* (2×1) Si(001) with H termination everywhere else, band of the scissor of SiH2 bonded to Cl and Ge (one mode per cell) at the reacting site after the step SiH2Cl2(g) → SiH2Cl* + Cl* (at neighbouring atoms of two dimers in one row (bare Ge and bare Ge)), lateral cell size 2.4 nm²: PBEsol (remark: not checked against measurements; the product may have lower forms) IR intensity per cell with the field normal to the surface 6.7 km/mol
* α-cristobalite SiO₂(101) with a single-silanol density of 4.9 nm⁻², band of the rock of CH3 bonded to C (mixed with the rock of CH3 bonded to N; the highest in wavenumber of 3 such; 5 modes per cell) at the reacting site after the step O-H* + Hf(NEtMe)4 → O-Hf(NEtMe)3* + HNEtMe, lateral cell size 1.6 nm²: rev-vdW-DF2 (remark: not checked against measurements; the product may have lower forms) IR intensity per cell with the field normal to the surface 210 km/mol